| crystal | case | method | remark | log10 of the uptake rate on Mo(110) over that on bare Al2O3 (250 °C) | log10 of the uptake rate on Mo(110) over that on bare Al2O3 (400 °C) |
|---|---|---|---|---|---|
| bare Mo(110) versus bare amorphous Al2O3 | initial uptake of MoCl5 with no inhibitor, p_precursor = 10 Pa | transition-state theory on rev-vdW-DF2//r²SCAN+rVV10 (no better than guessing on published processes) | this method missed its lab check on sticking probabilities; first steps on ideal surfaces, not a film's selectivity; one patch of a glass that a learned potential made; this approach missed its lab check on selectivity; uptake on Mo(110) may be too high; uptake on bare Al2O3 may be too high | 0.0 | 0.0 |